HSE06-D3(BJ)//r2SCAN+rVV10 gives the reaction Ga(Me2amd)* + F* + H(Me2amd)(g) → Ga(Me2amd)2* + HF(g) (Me2amd = N,N'-dimethylacetamidinate) at a top Ga atom (originally bonded to 5 F) on amorphous GaF3 (1.39 nm² surface cell) (remark: not checked against measurements; one site of one small amorphous model) a reaction energy of the ligand's uptake of -0.32 eV.
hybrid DFT (HSE06) predicts that Cr on Al's site in α-Al2O3 (R-3c) (charge +2, spin 1/2, about C1 symmetry, nucleus: Al with 6 O at 1.82 to 2.05 Å, 2.84 Å from the atom with the most spin) (remark: the isotropic part lacks core polarization) has a principal ²⁷Al hyperfine value (smallest in size) of 13.4 MHz, a principal ²⁷Al hyperfine value (middle in size) of 13.5 MHz and a principal ²⁷Al hyperfine value (largest in size) of 18.4 MHz.
RPBE//r2SCAN+rVV10 gives the ligand transfer F* + SiCl(CH3)3 → Cl* + SiF(CH3)3, which hands Cl to a top Si atom (originally bonded to 3 O and 1 F) on amorphous SiO2 surface with an F coverage of 4.1 nm⁻² (1.45 nm² surface cell) (remark: r2SCAN+rVV10 missed its lab check on barriers; one patch of a glass that a learned potential made; the surface is metastable, as it has a lower form) an activation barrier (from the adsorbed state) of 2.06 eV, a transition-state energy (relative to the separated reactants) of 2.32 eV, a reverse barrier (from the adsorbed products) of 0.79 eV and an overall barrier (largest rise from any state to a later one, desorption included) of 2.32 eV.
DFT (r2SCAN) gives Li on Ga's site next to P on N's site in wurtzite GaN (P63mc) (in its lowest form at each charge) (remark: not checked against measurements) a relaxation volume (charge -2, Fermi level at the valence band top) of 13.5 Å³, a relaxation volume (charge -2, Fermi level at the conduction band bottom) of 2.0 Å³, a slope of the formation energy with tensile biaxial strain in the (001) plane (charge -2, Fermi level at the valence band top) of -218 meV/% and a slope of the formation energy with tensile strain under uniaxial stress along [100] (charge -2, Fermi level at the valence band top) of -74 meV/%.
r2SCAN+rVV10 predicts that a C atom (in C9H17N2O3Zr; bonded to H, 2 C and Zr; one of 5 alike) of the adsorbed product of the step O-Zr(C5H5)(NMe2)2* + O3 → O-Zr(C5H5)(NMe2)(NMeCH2-OOOH)* (earlier: ZrCp(NMe2)3 binds at O-H and loses NMe2 as HNMe2) on hydroxylated m-ZrO2(-111) slab with 4.5 bridge-bonded OH per nm² of surface (surface concentration Γ = 0.75 nm⁻²) (remark: the product may have lower forms) has a bond length C-H of 1.08 Å, a shortest bond length C-C of 1.41 Å, a longest bond length C-C of 1.42 Å, a bond length C-Zr of 2.59 Å and a height above the adsorbate-free surface's top heavy atom of 3.2 Å.
harmonic transition-state theory on r2SCAN+rVV10//rev-vdW-DF2 predicts that the reaction SiI3OCH(CH3)2* → CH3CH(CH3)O* + SiI3* on Si-terminated C49-TiSi2(021) (axes a < c < b) (remark: the same calculation in rev-vdW-DF2 missed its lab check on barriers; the surface itself rearranges; an adsorbate has partly split; only an estimate, as no saddle converged; further bonds break past the saddle) has a log10 of the backward rate constant in s⁻¹ (300 °C, per site at unit coverages) of -3.7.
LAK ΔSCF on r2SCAN geometries gives non-crystalline Ga-Zn oxide of metal composition Ga:Zn = 1:2 (undefected host, quenched structure no. 5) (remark: such values missed their lab check; a learned potential made the glass) a change in the mean binding-energy difference O 1s less Ga 2p (relative to crystalline β-Ga2O3) of -0.01 eV and a change in the mean binding-energy difference O 1s less Zn 2p (relative to crystalline ZnO) of -0.15 eV.
DFT (PBEsol) predicts that Mn segregant at the O-terminated Rh(111)/SiO2(0001) coincidence interface (SiO2 as α-quartz) (Γ = 1/0.81 atoms/nm², 13:4 interface supercell, twisted by 13.9°, SiO2 lattice strained -1.5% and -1.5%) (remark: the same calculation in r2SCAN missed its lab check; an idealized interface, with no sites tried inside the SiO2; the fracture surfaces are metastable; the bare oxygen-rich face may have a lower form) has a Rice-Wang change in the work of separation per solute atom (negative if embrittling) (solute on the Rh fracture surface) of 0.89 eV.
rev-vdW-DF2 gives the band of the O-H stretch of hydrogen-bonded OH bonded to Hf (one mode per cell) at the reacting site before the step O-H* + HfCl4 → O-HfCl3* + HCl on amorphous HfO2 with 6.7 OH per nm² (1.2 nm² cell) (remark: such values missed their lab check in r2SCAN+rVV10; one small patch, and a learned potential made the glass) a harmonic wavenumber of 3514 cm-1.
r2SCAN on HSE06 geometries gives Ag_Ti in rutile titania (P4_2/mnm) (charge 0, spin 1/2, about D2h symmetry, nucleus: O with 2 Ti at 1.92 to 2.01 Å and 1 Ag at 2.01 Å, 2.01 Å from the atom with the most spin, mean of 4 alike) (remark: this charge is never the stable one) a quadrupole coupling eQVzz/h of ¹⁷O of -8.04 MHz and a net spin on the atom (in its Voronoi cell) of 0.036 electrons.
rev-vdW-DF2 on r2SCAN+rVV10 geometries predicts that the reaction Ge-Se + H2O → Ge-OH + H-Se of one molecule with one Ge-Se bond in amorphous GeSe2 (lowest found in a search over such bonds) (remark: the same calculation in r2SCAN+rVV10 missed its lab check on reaction energies; a learned potential made the glass) has a reaction energy (from the free gas and the empty glass, negative if favourable) of -0.16 eV.
r2SCAN+rVV10//rev-vdW-DF2 predicts that the reaction Mo(C6H6)2* → Mo(cyclo[CCHCHCHCHCH])(C6H6)* + H* on Mo(321) precovered with 10.8 O per nm² (surface cell area 1.67 nm²) (remark: the same calculation in rev-vdW-DF2 missed its lab check on clean surfaces' barriers; includes a transfer of charge that depends on the cell, and is probably overstated; an adsorbed state may be short-lived; it may split as it lands) has an activation barrier from the adsorbed reactant of 0.72 eV.
HSE06 on r2SCAN geometries gives an In atom (bonded to 5 O at 2.05 to 2.29 Å) in amorphous In-Ga oxide (In:Ga = 1:2) (defect-free, quenched sample 8) (remark: such values missed their lab check, which had only other elements; a learned potential made the glass) a quadrupole coupling C_Q of ¹¹⁵In of -99 MHz.
HSE06 ΔSCF gives a Si atom (bonded to 3 N at 1.64 to 1.85 Å and 1 O at 1.66 Å; 0.0 Å from the defect's centre; 3.6 Å into the amorphous Si2N2O from the interface) at a Si dangling bond (backed by two N and one O) (charge +1; 3.6 Å into the amorphous Si2N2O from the interface) in a stack of Si2N2O on Si(001) (remark: atoms' shifts narrowly missed their lab check; one small model of the interface; the frozen core made Si's shifts 12% too large in test molecules) a core-level Si 2p binding-energy shift (relative to the same atom without the defect) of 1.57 eV.
HSE06 + one-dimensional multiphonon theory predicts that C on O's site in hexagonal La2O3 (P-3m1) (net spin 1 μB at charge +5 and 0 μB at charge +4, in a metastable form at charge +4) (remark: one charge is never the lowest (negative U); an unsure charge correction; other routes probably dominate; such values missed their lab check badly, and real capture can be far faster) has a direct multiphonon capture cross-section at 300 K (electron capture at charge +5) of 9.7e-18 cm², a direct multiphonon capture cross-section at 150 K (electron capture at charge +5) of 2.6e-18 cm², a direct multiphonon capture cross-section at 450 K (electron capture at charge +5) of 4.7e-17 cm², a direct multiphonon capture coefficient at 300 K (electron capture at charge +5) of 1.1e-10 cm³/s and an activation energy of the capture cross-section near 300 K (electron capture at charge +5) of 0.09 eV.
LC-ωPBE-D3(BJ)/SMD//B3LYP-D4 gives Si–Ge bond oxidation in Si(OH)3-GeH3 (SiGe model cluster) by aqueous ClO⁻ (one-step oxidation pathway at c_etchant = 1 M, model with 3 additional explicit H₂O) (remark: this method missed its lab check; the change with temperature is unreliable; only the oxidant's O transfer was searched, and its Cl transfer may be much faster; ωB97M-V's barriers for Ge and SiGe are far above those from measured etch rates) a log10 of the Eyring rate per bond in s⁻¹ (80 °C, 1 mol/L of etchant) of 4.5.
rev-vdW-DF2//r2SCAN+rVV10 predicts that the reaction GeH4(g) + H* → GeH3* + H2(g) (exchange with a surface group; the molecule's H atom bonds to the surface group's H atom, and the rest of the molecule stays on the surface) at a surface N adatom on H-covered 2×2 AlN(0001) with adsorbed N adatoms (1.00 nm² surface cell) (remark: not checked against measurements) has an activation barrier (from the adsorbed state) of 2.66 eV, a transition-state energy (relative to the separated reactants) of 2.44 eV and an overall barrier (largest rise from any state to a later one, desorption included) of 2.66 eV.
BEEF-vdW on rev-vdW-DF2 geometries predicts that an ordered monolayer of the phosphonic acid C10H6F17O3P (R-PO(OH)2 → RPO3H* + H*, R = 1H,1H,2H,2H-perfluorodecyl, H* on a surface anion) on bare tetragonal SrTiO3(001), TiO2-ended (remark: not checked against measurements; a small difference, which magnifies errors) has a reaction energy per added molecule (on going from 1.65 to 2.20 per nm², negative if favourable) of -2.9 eV and a reaction energy per added molecule (on going from 2.20 to 3.30 per nm², negative if favourable) of -3.7 eV.
DFT (PBEsol) predicts that diffusion of the pair of substitutional S and a vacancy on Si sites along the coincidence interface of C54 TiSi2(001) with bcc Ta(110) (matched at 6:15 surface cells, rotated by 10.7°, Ta strained by 1.6% and 0.2%, with a the shortest axis and c the longest) (remark: the same calculation in r2SCAN missed its lab check; an idealized interface) has a segregation energy from the same defect in bulk TiSi2 (negative if bound) of -2.12 eV.
RPBE//rev-vdW-DF2 gives CH3NHCH on the Co/Si-terminated (110) surface of CoSi2 (remark: the same calculation in rev-vdW-DF2 missed its lab check) a formation energy (against CH4(g), NH3(g) and H2(g)) of 2.49 eV.
r2SCAN+rVV10//rev-vdW-DF2 predicts that atomic O adsorbed on Hf/N-terminated HfN(100) (remark: the same calculation in rev-vdW-DF2 missed its lab check) has a formation energy (against H2O(g) and H2(g)) of -1.44 eV.
optB88-vdW on rev-vdW-DF2 geometries gives an ordered monolayer of the thiol C8H18S (R-SH → RS* + H*, R = octyl, H* on a surface anion) on clean MgO(100) surface (remark: not checked against measurements; a small difference, which magnifies errors; at one density or more, protons moved, so the layer isn't quite the equation's product) a reaction energy per added molecule (on going from 3.25 to 3.79 per nm², negative if favourable) of -1.3 eV and a reaction energy per added molecule (on going from 3.79 to 4.55 per nm², negative if favourable) of -1.9 eV.
DFT (r2SCAN) predicts that a Ga atom (bonded to 4 O; 3.98 Å from the defect) at interstitial H (charge -1; as a hydroxyl; nearest metals Zn at 2.7 Å, Ga at 2.7 Å, Ga at 2.9 Å, In at 2.9 Å and Ga at 3.2 Å) in amorphous mixed oxide of indium, gallium and zinc in the atomic proportions 1:3:2 (remark: not checked against measurements; a learned potential made the glass; metals trap two of the electrons, and in HSE06 such forms are almost never as stable as charge +1; without the cell's charged background, about 0.2 eV higher per unit of positive charge; with the core hole its sign may differ) has an initial-state Ga 1s binding-energy shift (relative to its element's mean in the defect-free film) of 0.26 eV and an initial-state Ga 1s binding-energy shift (relative to the same atom without the defect) of -0.06 eV.
B3LYP-D4/C-PCM gives the transition state in the aqueous oxidation of the Ge-Ge bond of Ge(GeH3)3-GeH3 (a cluster model of germanium) by H2O2 with HCl (3 further explicit waters, etchant at 1 mol/L, its parts already together, one-step oxidation; at this point: 2 Ge-O bonds form, Ge-Ge breaks and O-O breaks) a Ge-Ge distance (bond to the leaving group) of 2.557 Å, a magnitude of the imaginary frequency of 558 cm-1, a Ge-O distance (forming bond) of 2.641 Å and an angle between the forming bond and the bond to the leaving group of 56 degrees.
r2SCAN ΔSCF predicts that an O atom (of a hydroxyl; neighbours Zn at 1.94 Å (which has 4 O), Zn at 1.99 Å (5 O), Zn at 2.07 Å (5 O); H at 0.991 Å; 0.99 Å from the defect) at interstitial H (charge +1; as a hydroxyl; nearest metals Zn at 2.3 Å, Zn at 2.4 Å, Zn at 2.5 Å, Ga at 2.8 Å and Zn at 2.8 Å) in amorphous mixed oxide of indium, gallium and zinc in the atomic proportions 1:3:6 (remark: a learned potential made the glass; without the cell's charged background, about 0.2 eV higher per unit of positive charge) has a core-level O 1s binding-energy shift (relative to its element's mean in the defect-free film) of 1.63 eV.
DD-PBE0 on HSE06 geometries predicts that S_O in monoclinic gallium(III) oxide (+1 charge state, spin-1/2, at the O site with 3 Ga neighbors at an average distance of 1.91 Å, near-C1 symmetry) (remark: this charge is never the stable one) has a net spin on all the Ga atoms of 0.03 electrons, a net spin on all the O atoms of 0.40 electrons and a net spin on all the S atoms of 0.57 electrons.
DFT (r2SCAN) predicts that a Ga atom (bonded to 5 O; 3.97 Å from the defect) at interstitial H (charge +1; as a hydroxyl; nearest metals Ga at 2.5 Å, Zn at 2.6 Å, Zn at 2.8 Å, In at 2.9 Å and In at 2.9 Å) in amorphous In-Ga-Zn oxide (In:Ga:Zn = 2:3:1) (remark: such values missed their lab check; a learned potential made the glass; the sign means little, as η is near 1) has a quadrupole coupling C_Q of ⁷¹Ga of 17.7 MHz and a field-gradient asymmetry η of 0.91.
one-shot HSE06 on r2SCAN+rVV10 orbitals and geometries gives an m-Hf0.5Zr0.5O2 (111) slab in vacuum (P21/c, 5 cation layers) (Hf and Zr ordered on alternate planes, each surface having 1 × (2 N in place of 3 O) per 49 Å²) (remark: not checked against measurements) a change in ionisation energy from the bare film (from the bulk band edge, mean of both faces) of -0.64 eV.
binary-encounter-Bethe (BEB) theory on Hartree-Fock orbitals with an ωB97M-V threshold predicts that gaseous Ti(OMe)4(OMe2) (name: (dimethyl ether)tetramethoxotitanium) (remark: not checked against measurements) has a total electron-impact ionization cross section at 70 eV of 27.0 Å², a total electron-impact ionization cross section at 100 eV of 27.2 Å², a total electron-impact ionization cross section at 200 eV of 22.7 Å², a total electron-impact ionization cross section at 500 eV of 13.8 Å² and a total electron-impact ionization cross section at 1000 eV of 8.49 Å².
r2SCAN+rVV10 predicts that polar orthorhombic (Pca21) Hf0.5Zr0.5O2 with Zn on 3.12% of the cation sites and compensating vacancies on 1.56% of the O sites ((111) film at 0% biaxial strain, one quasi-random Zr16Hf15ZnO63 cell, lowest unconstrained path found for polarization reversal in 32 formula units) (remark: not checked against measurements) has a switching barrier of 39.9 meV per formula unit.
LAK on r2SCAN geometries gives an O atom (bonded to 2 In and 2 Zn; 2.86 Å from the defect) at an O vacancy (charge 0; the missing O was bonded to 2 In and 2 Zn; nearest metals In at 1.4 Å, Zn at 1.7 Å, In at 2.6 Å, Zn at 2.7 Å and Zn at 3.0 Å) in amorphous In-Zn oxide (In:Zn = 1:1) (remark: such values missed their lab check; a learned potential made the glass; it may ionize in a larger cell) a quadrupole coupling C_Q of ¹⁷O of -1.67 MHz.
r2SCAN+rVV10 predicts that the etch step Cl2(g) → Cl (on the site's neighbour Si) + Cl (on the site's own Si), with the surface's Si-Si parted (the first reaction of Cl2 near the Si-Si back bond of (*Si)(*SiH)2SiH) on H-terminated Si(110) (one H per surface Si atom) (1.25 nm² surface cell) (remark: this method missed its lab check on barriers; another bond may react more easily) has an activation barrier (from the adsorbed state) of 0.59 eV, a transition-state energy (relative to the separated reactants) of 0.37 eV, a reverse barrier of 2.95 eV and an overall barrier (largest rise from any state to a later one) of 0.59 eV.